Q: What does r²SCAN+rVV10 give for a 2-atom Re cluster on bare α-Al2O3(0001) (lowest heaped or upright form)?
A: The minimum intra-cluster Re-Re bond length is 2.16 angstrom, the nearest-neighbour distance to surface O is 2.16 angstrom, the qB(cluster) is 0.15 e, the net Hirshfeld spin moment of the cluster is 1.8 Bohr magnetons and the energy to detach the cluster from the support with its shape held frozen (positive if bound) is 3.52 eV.